DFT results

MACE-MPA-0 (machine-learned potential) gives rhombohedral CaRuPb2O6 in R3 (R3 order with 43% unlike pairs) a max. Γ phonon freq. (computed cell) of 621.4 1/cm and a configurational energy relative to the ordered R-3 structure containing 57% unlike pairs of 31.23 meV/atom.
r2SCAN predicts that monoclinic TiMo4 in C2/m has a lattice parameter a of 12.89 Å, a cell length b of 4.427 Å, a unit-cell parameter c of 2.776 Å, a density of 9.143 g cm⁻³, a ⟨dNN⟩ of 2.694 Å and a conventional unit cell angle β of 98.02 deg.
r2SCAN gives Au2HfSSe2 in C2/m a formation energy per atom of -0.70 eV/atom.
r2SCAN gives monoclinic Ga2Si2S5O in Cm a formation energy per atom of -0.85 eV/atom.
PBEsol gives La2NiCuGe2 in P-6m2 (-1% biaxial strain in the (0001) plane) a density of states N(E) averaged over approximately EF ± 0.2 eV of 0.529 states/eV per atom, an E(ε) − E(0) of 2.113 meV/atom and a mean in-plane stress (negative in compression) of -1.821 GPa.
r2SCAN+rVV10 predicts that rhombohedral GeSbTe3 in R3m (+1.5% biaxial strain in the (0001) plane) has an average volume per atom of 30.8 A^3/atom.
mBEEF predicts that orthorhombic NbMo in Cmmm has an average volume per atom of 16.3 A^3/atom.
r2SCAN gives rhombohedral V5C4N in R-3m a bulk elastic modulus of 322 GPa.